Computed values

Q: What does HSE06 ΔSCF on r2SCAN+rVV10 geometries give for a surface Ge atom (bonded to H and 3 Ge; 0.7 Å below the adsorbate-free surface's top heavy atom) beside reacted B2H6 (rearranged) on bare (100)-oriented germanium surface with asymmetric dimers in a primitive (2×2) pattern (0.78 nm⁻² coverage) (remark: its lab check passed, but had no case like this; a 3p hole stands in for the 3d one; other products may be lower)?
A: The core-level Ge 3d5/2 binding energy (from the vacuum level of the adsorbate-free surface, calibrated to one measured line) is 34.19 eV and the core-level Ge 3d5/2 binding-energy shift (relative to the substrate's own line) is 0.37 eV.

Task: estimate the HSE06 ΔSCF on r2SCAN+rVV10 geometries result for a surface Ge atom (bonded to H and 3 Si; 1.6 Å below the surface's top heavy atom) of (OH + H)/Si0.5Ge0.5(100) (Si–OH and Ge–H on each dimer, alternate sides of the row) (remark: one random arrangement of the alloy; a 3p hole stands in for the 3d one).
Answer: core-level Ge 3d5/2 binding energy (from the vacuum level, calibrated to one measured line) 33.62 eV and core-level Ge 3d5/2 binding-energy shift (relative to the substrate's own line) 0.20 eV